First-principles data

| Formula | Case | Method | Remark | Result |
|---|---|---|---|---|
| Ba:Hf0.25Zr0.75O2 in the antipolar Pbca phase, 6.25 cation% Ba, with compensating V_O on 3.12% of O sites | cell and ions relaxed to zero stress, single Zr23Hf7Ba2O62 SQS cell | DFT (PBEsol) | not checked against measurements | ΔE relative to the polar Pca2_1 phase -20.6 meV per formula unit |
| β-Si3N4(0001) (6.0 NH2/nm², 6.0 NH/nm²) | N atom (in H8NSi3; bonded to 3 Si) of the adsorbed product of the step N-H* + SiH3(NSi2H6) → N-SiH2(NSi2H6)* + H2, adsorption density 0.67 nm⁻² | r²SCAN+rVV10 | the product may have lower forms | shortest N-Si bond distance 1.73 Å; length of the longest nitrogen–silicon bond 1.75 Å; vertical offset Δz from the highest non-H atom of the pre-adsorption surface 2.5 Å |
| reaction Mo((CH3)3CN)2Cl2* + H* → Mo((CH3)3CN)2Cl* + HCl* on Mo(110) precovered with 11.4 H per nm² | in-plane cell area 1.75 nm² | rev-vdW-DF2 | this method missed its lab check on clean surfaces' barriers; the clean surface was searched harder than the layer; only an estimate, as no saddle converged; the clean surface's cell may differ in width; the clean surface's value is doubtful | transition-state energy relative to that on the clean surface, both referenced to the gas phase 1.72 eV |
| amorphous InGaZnO4 with surface OH, after rearrangement | recoil ejection of Ga from the surface, Ga sitting 1.74 Å below the top atom, 4-fold coordinated to substrate O, one run after a 16.41 eV kick straight out along the normal, lateral cell area 1.16 nm², 0 K | r²SCAN molecular dynamics | a learned potential made the glass | max. Ga restoring force 5.84 eV/Å; height gained by the gallium atom at the force maximum 1.42 Å; emission angle with respect to the normal at the moment the gallium escapes the surface 12 °; lateral kinetic energy of the Ga atom as it clears the surface 0.06 eV; E_kin of the slab at the instant the ejected Ga clears the surface 2.16 eV; maximum atomic displacement in the slab as the Ga atom clears the surface 1.83 Å |
| short-circuited metal-ferroelectric-metal capacitor with (001)-oriented Pca21 Hf0.5Zr0.5O2 and RuAl(110) electrodes | 8 cation planes thick, ordered alloy, CsCl-type RuAl strained to the film, abrupt single-domain model, polarization referenced to cubic fluorite, 1/2 N added per outermost cation at the top interface, P pointing away from the top interface | RPBE on r²SCAN+rVV10 geometries | the same calculation in HSE06 missed its lab check | electron barrier Φ_e at the interface with negative bound polarization charge 1.56 eV; Φ_n (P pointing toward the interface) 1.51 eV; hole barrier height for polarization directed away from the interface 2.61 eV; p-type SBH (polarization into the interface) 2.65 eV |
| Ru(0001), with a full layer of H in fcc hollows | C atom (in a molecule with no bond to the surface; bonded to 3 H and Si; one of 3 alike) of intact adsorbed SiMe3(NEt2), coverage 0.99 per nm² | RPBE ΔSCF on r²SCAN+rVV10 geometries | its lab check passed, but had no case like this; at best metastable, as a reacted form is lower; the hole is probably overscreened in this small cell; a charge-transfer final state, so the main line may lie higher | E_B(C 1s) (E_F = 0, calibrated to one experimental line) 284.46 eV |
| AbC AcB-stacked antiparallel heterobilayer of CdCl2 on ZrSe2 | stacking written from the bottom layer up, anion sites capitalized, lattice mismatch fully accommodated by strain | rev-vdW-DF2 | not checked against measurements | VBM relative to the vacuum level above -5.738 eV; conduction band edge with respect to the vacuum level above the slab -5.256 eV |
| AlN with dual cation substitution by Mg (16.7%) and Zr (16.7%) in the layered-hexagonal (h-BN-type) phase, layers held planar | epitaxially strained to the (0001) plane of the wurtzite phase at +1% biaxial strain, single Al32Mg8Zr8N48 SQS | r²SCAN+rVV10 | - | V/N_cation 20.86 Å³; c/a 1.371; mean biaxial stress (tension positive) -19.0 GPa |
| cyclo[C(CH)CHCHCHCH](ads) on HfN(100), Hf/N-terminated | - | optB88-vdW//rev-vdW-DF2 | the same calculation in rev-vdW-DF2 missed its lab check | formation energy relative to CH4(g) and H2(g) 5.55 eV |
| amorphous HfO2 surface with OH at an areal density of 6.7 nm⁻² | Ge atom (in Cl3Ge; bonded to 3 Cl, and to O of the surface) of reacted GeCl4 (split into Cl3Ge (on O) and Cl (on Hf)), adsorption density 0.84 nm⁻² | HSE06 ΔSCF on r²SCAN+rVV10 geometries | not checked against measurements; one small patch, and a learned potential made the glass; a 3p hole stands in for the 3d one; other products may be lower | Ge 3d5/2 binding energy shift relative to Ge bonded to 4 Cl in gas-phase GeCl4 -2.06 eV |
| CH3 adsorbed on Ir(111) precovered with 1.9 (Cp) per nm² | 1.61 nm² cell | r²SCAN+rVV10//rev-vdW-DF2 | the same calculation in rev-vdW-DF2 missed its lab check on clean surfaces; the layer has a lower arrangement that the search missed | adsorption energy E_ads (negative = bound) -2.10 eV |
| diffusion of the Sc vacancy along the coincidence interface of Al3Sc(111) with N-terminated wurtzite AlN(000-1) | 4:13 coincidence cell, rotation angle 13.9°, AlN strained by 3.2% and 3.2% | r2SCAN meta-GGA | this method missed its lab check; an idealized interface | energy change on moving the defect from bulk Al3Sc to the boundary (negative if energetically favourable) -0.82 eV |